First-principles data

an O vacancy near the interface of amorphous Al2O3 on amorphous InGa3Zn2O8, 0.3 Å into the amorphous InGa3Zn2O8 from interface 1, at a site bonded to 1 Al + 1 Ga + 1 Zn; DFT-r2SCAN (remark: one site in one model; a metastable level in HSE06; the glass itself may hold the carrier; not converged with the cell's size; the same calculation in HSE06 missed its lab check); ε(+1/0) − E_VBM, a-InGa3Zn2O8 1.24 eV